DFT results

- Bi2ZnPtO6 in P2_1/c: r2SCAN meta-GGA hole mass (at 18° from a) 1.2 m_e, hole mass (at 18° from the normal to the ab plane) 3.8 m_e, hole mass (along b) 5.0 m_e
- C13H10AgF3N4O3S in P-1: r²SCAN+rVV10 hole mass (at 16° from [10−1]) 34 m_e
- bromine monofluoride in P2_12_12_1: r²SCAN+rVV10 hole mass (along c) 4.7 m_e, hole mass (along a) 5.4 m_e, hole mass (along b) 12 m_e
- Bi2VSe4 in C2/m: r²SCAN+rVV10 hole mass (along b) 1.9 m_e, hole mass (at 12° from [101]) 2.8 m_e, hole mass (along [10−1]) 4.5 m_e
- Tl3Tb2ErSe6 in C2/m: r²SCAN+rVV10 hole mass (normal to the ab plane) 0.16 m_e, hole mass (along b) 0.44 m_e, hole mass (along a) 0.44 m_e
- RbPHSe3 in C2/m: r²SCAN+rVV10 hole mass (along a) 0.60 m_e, hole mass (along b) 0.64 m_e, hole mass (normal to the ab plane) 45 m_e
- Sr3PbTe4 in P4/mmm: r²SCAN+rVV10 hole mass (in the ab plane) 0.18 m_e
- copper(II) selenite in P2_1/c: r²SCAN+rVV10 hole mass (along b) 7.2 m_e, hole mass (at 22° from the normal to the bc plane) 7.7 m_e, hole mass (along [10−1]) 12 m_e
- YBi(BO3)2 in R-3: r2SCAN meta-GGA hole mass (in the ab plane) 2.1 m_e, hole mass (along c) 2.8 m_e
- Rb3LuSb2O6 in P-3m1: r2SCAN meta-GGA hole mass (in the ab plane) 1.0 m_e, hole mass (along c) 1.4 m_e
- Ca2NbWO6 in P21/c: r²SCAN+U hole mass (along b) 1.8 m_e, hole mass (at 4° from a) 5.3 m_e, hole mass (at 4° from the normal to the ab plane) 14 m_e
- SrLaCuSe3 in Pnma: r²SCAN+rVV10 hole mass (along c) 0.56 m_e, hole mass (along b) 1.4 m_e, hole mass (along a) 2.0 m_e
- Ca7NbSi2N9 in P2_1/m: r2SCAN meta-GGA hole mass (along b) 0.67 m_e, hole mass (at 33° from c) 1.3 m_e, hole mass (at 33° from the normal to the bc plane) 26 m_e
- KLaSiSe4 in P2_1: r²SCAN+rVV10 hole mass (along b) 0.25 m_e, hole mass (at 6° from a) 4.3 m_e, hole mass (at 6° from the normal to the ab plane) 26 m_e
- CaPd2F8 in C2/m: r2SCAN meta-GGA hole mass (along c) 0.68 m_e, hole mass (normal to the bc plane) 28 m_e, hole mass (along b) 33 m_e
- Li3Mg2MoO6 in C2/m: r²SCAN+U hole mass (along b) 6.5 m_e, hole mass (at 5° from the normal to the bc plane) 18 m_e